First-principles data

At the LAK on r2SCAN geometries level, a Ga atom (bonded to 4 O; 3.33 Å from the defect) at interstitial H (charge -1; as a hydroxyl; nearest metals Zn at 2.5 Å, Zn at 2.6 Å, Zn at 2.7 Å, Zn at 3.0 Å and Zn at 3.0 Å) in amorphous Ga-Zn-O with Ga:Zn = 1:5 (remark: such values missed their lab check; a learned potential made the glass; it may ionize in a larger cell; metals trap two of the electrons, and in HSE06 such forms are almost never as stable as charge +1) shows a C_Q(⁷¹Ga) of 13.4 MHz.